Cu (space group No. 225), Cr solute substituting for Cu at the edge dislocation with Burgers vector 1/2⟨110⟩, b = 1/2⟨110⟩, ξ ∥ ⟨112⟩, (111) glide plane, defect repeated periodically every 8.7 Å along the line; PBEsol; Cr nearest-neighbour distance in bulk: 2.54 Å; Löwdin atomic charge on Cr (bulk): 0.04 e; Hirshfeld moment on the Cr atom in the bulk crystal: 2.89 Bohr magnetons
a-In–Ga–Zn–O with cation ratio In:Ga:Zn = 2:1:2, In atom (neighbours O at 2.05, 2.13, 2.17, 2.17 and 2.33 Å; nearest metal Ga at 2.99 Å; 4.63 Å from the defect) at an O vacancy holding one H (charge 0; as H on metal; the missing O was bonded to 3 In and 1 Ga; nearest metals Ga at 1.8 Å, In at 2.4 Å, In at 2.5 Å, In at 2.6 Å and Ga at 3.4 Å); r²SCAN (remark: not checked against measurements; a learned potential made the glass; it may ionize in a larger cell; this method's Ga and In couplings were 30 to 70% too small in two measured radicals; the isotropic part lacks core polarization; this form is never the stable one in HSE06); a_iso(¹¹⁵In): 190 MHz; A_min(¹¹⁵In) (hyperfine principal value of smallest magnitude): 189 MHz; ¹¹⁵In hyperfine interaction along the principal axis of second-strongest coupling: 190 MHz; principal ¹¹⁵In hyperfine coupling constant of greatest magnitude: 192 MHz
gaseous WOCl, name: chlorooxotungsten; ωB97X-D3(BJ); ZPE: 0.097 eV
bare W(110) slab, HfI4 adsorbed on a full inhibitor layer of trimethoxy(propyl)silane (bound by Si(nPr)(OMe)3 → SiC5H13O2* + CH2O* + ½ H2; 2.0 per nm²), less one molecule per cell,, 1.48 nm² surface unit cell, gas-phase pressure of 10 Pa; transition-state theory on r2SCAN+rVV10 (remark: not checked against measurements; the reference layer relaxed to a lower form; with estimated vibrations); log10 of the equilibrium fractional coverage by the intact molecule at 250 °C, ignoring reactions: 0.0
free-standing (010) slab of polar orthorhombic (Pca21) ZrO₂ with 6 cation layers, ε_biaxial = -3%, bare slab, polar axis ∥ [001]; PBEsol on r2SCAN+rVV10 geometries (remark: not checked against measurements); E_surf (mean of both faces, relative to the equally strained crystal): 1.80 J/m^2; energy relative to the unstrained bulk monoclinic (P21/c) phase: 586.6 meV per cation; energy of the equally strained parent crystal relative to the unstrained bulk monoclinic (P21/c) phase: 113.4 meV per cation; magnitude of the vacuum-level offset between the two faces: 0.03 eV
gas-phase reaction CHCCHCCF2 → CHCCCCF2 + H; a collision-limit estimate on ωB97M(2)//PBE0-D3(BJ) with Lindemann falloff (remark: not checked against measurements); log10 of the upper-bound first-order rate constant (s⁻¹) at 300 °C under 100 Pa of N₂: -14.6
breakup of the free diatomic anion WCl⁻ into W⁻ and a neutral chlorine atom; ωB97M-V//ωB97X-D3(BJ) (remark: not checked against measurements; includes a large, rough spin-orbit shift); dissociation energy at 0 K: 4.91 eV
AlBr₂I(ads) → AlBrI(ads) + Br(ads) on Al-terminated Al₃Ta(110); r2SCAN+rVV10//rev-vdW-DF2 (remark: the same calculation in rev-vdW-DF2 missed its lab check); E_a from the adsorbed reactant: 0.45 eV; apparent activation energy relative to the gas-phase reactant: -2.18 eV
gas-phase dissociative electron attachment e⁻ + YH(OMe)2 → Y(OMe)2⁻ + H; PBE0-D3(BJ)//ωB97X-D3(BJ) (remark: not checked against measurements); thermochemical threshold E_th(0 K): 2.05 eV
a-In–Ga–Zn–O with cation ratio In:Ga:Zn = 5:1:6, O atom (bonded to 4 In at 2.14 to 2.30 Å), pristine structure from quench run 3; LAK on r2SCAN geometries (remark: such values missed their lab check; a learned potential made the glass); ¹⁷O QCC (C_Q): 2.78 MHz
Cu native-oxide surrogate, Cu₂O(100) with 5.6 bridging OH per square nanometer, reaction O-H* + Hf(OiPr)4 → O-Hf(OiPr)3* + iPrOH (Hf(OiPr)4 = tetraisopropoxohafnium), surface cell area 1.43 nm²; r2SCAN+rVV10 (remark: crowded by its periodic images); H–O separation at the saddle point for the bond that forms: 1.21 Å; Hf–O separation at the saddle point for the bond that forms: 2.20 Å; d_TS(O–H) of the bond cleaved in the reaction: 1.21 Å; d_TS(Hf–O) of the bond cleaved in the reaction: 2.12 Å; TS imaginary frequency (lower bound): 869 cm-1; ZPE correction to the transition-state energy, relative to the separated reactants: -0.05 eV
tetragonal BaO₃Ti, As interstitial (Asᵢ), chemical potentials referenced to the elemental phases; HSE06 (remark: the perfect host is probably unstable at 0 K; a lower state may be missing; not checked against measurements); formation energy (E_F = E_g/2): 3.19 eV; equilibrium charge state for a mid-gap Fermi level: 3 e; defect formation energy of the +4 charge state for E_F at the valence band edge: -3.07 eV; defect formation energy of the +3 charge state for E_F at the valence band edge: -1.85 eV; defect formation energy of the -1 charge state for E_F at the valence band edge: 10.14 eV
rutile GeO2 (space group P42/mnm), Co on Ge's site, in its lowest form at each charge; HSE06 (remark: the supercell may bias an open shell's anisotropy; not checked against measurements); lowest principal value of the force dipole tensor at defect charge q = -2, Fermi level at the top of the valence band (positive when it dilates the crystal): 7.1 eV; intermediate principal value of the elastic dipole tensor (positive = expansive) for charge state -2, Fermi level at the VBM: 14.4 eV; P_max(q = -2, E_F = E_VBM), largest eigenvalue of the elastic dipole tensor (positive = expansion): 15.1 eV
gaseous MnI(CO)⁺, sextet, cation of: carbonyliodomanganese; ωB97X-D3(BJ); manganese–iodine distance: 2.422 Å; manganese–carbon distance: 2.263 Å; bond angle ∠(C–Mn–I): 179 °
bare, unpassivated (1̄11) surface of the monoclinic polymorph of HfO₂, F atom (in F5Mo; bonded to Mo; one of 3 alike) of reacted MoF6 (split into F5Mo (on Hf and O) and F (on Hf)), surface coverage 0.76 nm⁻²; r2SCAN on r2SCAN+rVV10 geometries (remark: other products may be lower; less sure, as electrons probably drifted into a level that the hole pulls down); F Bader charge (core-hole state, incl. hole charge): 0.05 e; ΔN_Bader of the adsorbate (core-hole state minus ground state, overestimates charge transfer): 0.40
neutral loss of SiH₃O on electron ionization of gaseous SnCl₃(OSiH₃) (products: SnCl₃⁺ + SiH₃O + 2 e⁻); r2SCAN-D4//ωB97X-D3(BJ) (remark: not checked against measurements); thermochemical threshold E_th(0 K): 12.32 eV